DFT results

formula  symmetry  method  result
Gd2NCl3  Pbcn  r2SCAN  largest spin moment within a sphere 6.85 μB; mean spin splitting in the top 1 eV of filled states 0.014 eV; mean spin splitting in the bottom 1 eV of empty states 0.003 eV; best other order less best altermagnet 0.0 meV per magnetic atom
Fe2CeBa3O8  P-3m1  r2SCAN+U  largest spin moment within a sphere 3.62 μB
VTaBa2O6  I4/mmm  r2SCAN+U  largest spin moment within a sphere 1.51 μB
FeNi2SbO6  R3  r2SCAN+U  largest spin moment within a sphere 3.97 μB
ThCr2Si2-type Co2PuSi2  -  r2SCAN  largest spin moment within a sphere 4.70 μB
NiCu2GeSe4  C2  r2SCAN  largest spin moment within a sphere 1.18 μB
Fe2Ta2O7  C2/m  r2SCAN+U  largest spin moment within a sphere 3.46 μB
FeHBr4  Cc  r2SCAN+U+rVV10  largest spin moment within a sphere 3.84 μB; best other order less best altermagnet -2.8 meV per magnetic atom